DD-r2SCANH gives CaCr2O7 [P21] a calculated band gap of 6.3 eV.